Simulation summary

| Compound | Symmetry | Case | Method | Result |
|---|---|---|---|---|
| CSi5 | P3m1 | - | DFT-PBE | DOS within ~0.2 eV of EF 0.097 states/eV per atom |
| YPdAl | P-62m | at the lattice parameters of YNiAl | DFT-PBEsol | DOS within ~0.2 eV of EF 0.649 states/eV per atom |
| CuO | P42/mmc | - | r²SCAN+rVV10 | DOS within ~0.2 eV of EF 0.531 states/eV per atom; average vF 3.124 10⁵ m/s |
| Mo3Ir | Pmm2 | at the lattice parameters of Ru3Ir | DFT (LDA) | DOS within ~0.2 eV of EF 1.028 states/eV per atom |
| Pd3Ir | Pm-3m | - | DFT (r2SCAN) | DOS within ~0.2 eV of EF 1.278 states/eV per atom; Voigt–Reuss–Hill shear modulus 91.45 GPa; modulus of elasticity (Hill average) 242.5 GPa; elastic modulus C11 313.5 GPa; elastic modulus C12 191.3 GPa; elastic modulus C44 119.8 GPa |
| vanadium dioxide (VO2) | Fm-3m | - | r²SCAN+rVV10 | DOS within ~0.2 eV of EF 0.602 states/eV per atom; average vF 1.528 10⁵ m/s; spin polarization around the Fermi energy 99.99 %; highest spin magnetic moment among all atomic sites 1.170 μ_B |
| RhCo2Ni | Pmm2 | uniaxial [010] strain of +2.4%, laterally clamped | DFT-PBE | DOS within ~0.2 eV of EF 1.058 states/eV per atom; spin polarization around the Fermi energy -47.44 %; highest spin magnetic moment among all atomic sites 1.867 μ_B; ΔE vs. the undeformed cell 7.431 meV/atom; uniaxial normal stress (compression negative) 8.406 GPa |
| C15b HfNi5 | - | [110] axis strained uniaxially by +3% | DFT-PBE | DOS within ~0.2 eV of EF 1.150 states/eV per atom; ΔE vs. the undeformed cell 7.499 meV/atom; uniaxial normal stress (compression negative) 6.390 GPa |